Calculated properties

hydroxylated β-Ga2O3(010), with 5.8 terminal OH and 5.8 bridging OH per nm², surface Ga atom (bonded to 4 O, and to S of the adsorbate; 1.9 Å below the adsorbate-free surface's top heavy atom) beside the adsorbed product of the step OH* + EtSH → SEt* + H2O, coverage 0.73 per nm² / r2SCAN on r2SCAN+rVV10 geometries (remark: the product may have lower forms) / ground-state q_Bader(Ga) 1.78 e / Bader charge on core-ionised Ga, counting the hole's positive charge 2.10 e
GaAs (gallium arsenide), interstitial hydrogen paired with interstitial hydrogen, net charge 0 e / r²SCAN / mean Bader charge per atom for 4 Ga atoms lying 2.5 Å from the defect center 0.68 e / mean Bader charge per atom for 4 As atoms lying 2.8 Å from the defect center -0.66 e / mean Bader charge per atom for 2 As atoms lying 2.9 Å from the defect center -0.66 e / mean Bader charge per atom for 4 Ga atoms lying 4.7 Å from the defect center 0.67 e
amorphous InGaZnO4 with 6.9 OH per nm², surface Ga atom (bonded to 4 O, and to F of the adsorbate; 1.1 Å below the adsorbate-free surface's top heavy atom) beside the adsorbed product of the step O-H* + WF6 → O-WF5* + HF, coverage 0.86 per nm² / r2SCAN on r2SCAN+rVV10 geometries (remark: one small patch, and a learned potential made the glass; the surface is metastable, as it has a lower form; the product may have lower forms) / ground-state q_Bader(Ga) 1.97 e / Bader charge on core-ionised Ga, counting the hole's positive charge 2.38 e
GaN (gallium nitride), zinc replacing gallium paired with oxygen replacing nitrogen, net charge 0 e / r²SCAN / mean Bader charge per atom for 3 Ga atoms lying 2.5 Å from the defect center 1.66 e / mean Bader charge per atom for 3 N atoms lying 2.5 Å from the defect center -1.60 e / mean Bader charge per atom for 2 N atoms lying 3.8 Å from the defect center -1.62 e / mean Bader charge per atom for 2 Ga atoms lying 3.8 Å from the defect center 1.61 e / mean Bader charge per atom for 2 Ga atoms lying 4.0 Å from the defect center 1.61 e / mean Bader charge per atom for 2 N atoms lying 4.0 Å from the defect center -1.61 e